Simulation summary

At the r2SCAN+U level, Cr2P4O13 (chromium(III) tetraphosphate) (space group P21/c) shows an average net Bader charge per Cr atom of 2.03 e, an average net Bader charge per P atom of 3.90 e and an average net Bader charge per O atom of -1.51 e.